Simulation summary

Formula, Symmetry, Theory, Remark, Volume [Å³ per atom]
Ca4LaSe5, I4/mmm, r2SCAN, -, 27
orthorhombic Pb5SSe2Te2, "Immm, #71", HSE06, -, 31
trigonal HfGa2CdO6, "P-3m1, #164", PBEsol, -, 12
tetragonal Sn6Ni4Ca, "I-42m, #121", r2SCAN, -, 19
tetragonal In4ZrSc5, "P4/mmm, #123", PBEsol, -, 22
tetragonal Al4PAs2Sb, "I-42m, #121", PBEsol, -, 24
CaSnCd2O4, Pmm2, SOGGA, doubtful: it relaxed to a cell whose proportions differ from the given one's by over 8%, 17
FePd3Cu, Cmcm, r2SCAN, -, 14